Task: estimate the HSE06 on r²SCAN geometries result for an O atom (bonded to 2 In, 1 Ga and 1 Zn; 2.97 Å from the defect) at an O vacancy holding two H (charge +2; as one H on metal and a hydroxyl; the missing O was bonded to 2 In and 1 Ga; nearest metals Ga at 1.8 Å, In at 2.3 Å, In at 2.4 Å, Ga at 3.2 Å and In at 3.4 Å) in amorphous InGaZnO4 with a low mass density of 5.24 g cm⁻³ (remark: such values missed their lab check; a learned potential made the glass).
Answer: quadrupole coupling C_Q of ¹⁷O -4.26 MHz